With HSE06@PBE, we obtain for YRbOTe (space group Pmm2, No. 25) a theoretical band gap of 0.86 eV. Calculations on NbYO4 (space group P2_1/c, No. 14) (under uniaxial strain of +2.4% in the [001] direction, other dimensions fixed) with DFT (PBE) (remark: doubtful: the differences between the cells may be largely numerical noise or rounding) yield a mean electron effective mass of 0.72 electron masses. With DFT (LDA), we obtain for HfZrCd2O6 (space group P4/mmm, No. 123) (remark: doubtful) a density of states within about 0.2 eV of the Fermi level of 0.079 states/eV per atom. Calculations on ScGaN2 (space group P-6m2, No. 187) with DFT (PBE) yield a formation energy of -1.12 eV per atom.